Q: What does r2SCAN+rVV10 give for the etch step *AlBr2 + HBr(g) → *AlBr2-Br + H (on 1 O) (HBr splitting its H-Br bond; once the site has reacted with 2 HBr) on pristine (0001) facet of α-Al2O3 (1.37 nm² surface cell) (remark: the reference surface relaxed to a lower form; the site starts with other ligands than the equation's)?
A: The length of the new Al-Br bond in the product is 2.60 Å.